{"formula": "fcc Ir(111) / Ir2Si-terminated MnP-type IrSi(101) junction", "case": "ordered bottom → top, 12:3 lateral supercell, strained ≤1.8%, close-packed directions in parallel", "xc": "RPBE", "remark": "the same calculation in r2SCAN missed its lab check; an idealized interface", "work of adhesion of IrSi on Ir [J/m2]": 3.03}
{"formula": "bcc W(110) / 4 atomic planes of W2N (fcc metal with ordered N in half of its octahedral holes)(001) / bcc W(110) junction", "case": "bottom/middle/top, surface cell ratio 8:3:8, ε_max = 3%, in-plane rotation of close-packed rows between adjacent crystals 8° (lower interface), 8° (upper interface)", "xc": "r2SCAN", "remark": "this method missed its lab check; an idealized interface; a layer is distorted or partly rebuilt; a lower structure may exist", "work of adhesion of the interface between the lower W and the W2N layer [J/m2]": 5.17}